First-principles data

CsGeTlCl₆ in P312; r2SCAN+SOC; average electron effective mass: 1.70 mₑ
Cu2CdSnS2Te2 in C2; DFT-HSE06; average electron effective mass: 0.11 mₑ
GaBiSb₂S₆ in R3m; r2SCAN+D3(BJ); average electron effective mass: 0.33 mₑ
TiHf₂S₄Se₂ in Cm; HSE06+D3(BJ) (remark: doubtful); average electron effective mass: 0.55 mₑ